Simulation summary

- gas-phase reaction Sn(tfac)2 → Sn(tfac) + tfac, tfac: trifluoroacetylacetonato: r2SCAN-D4//PBE0-D3(BJ) (remark: not checked against measurements) bond dissociation enthalpy at 298 K 364.9 kJ mol⁻¹
- initially bare α-quartz SiO2(0001), closed by siloxane bridges, after adsorbing 2.8 HBr per nm², reaction HBr(g) → HBr(surface, split or whole), 1.44 nm² cell: HSE06//r2SCAN+rVV10 (remark: not checked against measurements; a rebuilt layer, which a real surface needn't reach) mean differential reaction energy over the range from zero to this coverage -0.46 eV, mean reaction energy between 1.4 nm⁻² and this coverage -0.29 eV